HISS predicts that N_O near the a-HfO2/a-InGa3Zn2O8 interface (site with 2 Ga and 1 Hf neighbors in amorphous InGa3Zn2O8, 1.5 Å away from interface 1) (remark: one site in one model; one charge is only metastable; the glass itself may hold the carrier; includes a wider rearrangement of the stack; not converged with the cell's size; the same calculation in HSE06 missed its lab check) has an E(+1/0) − EV, with EV of amorphous InGa3Zn2O8 of 3.86 eV.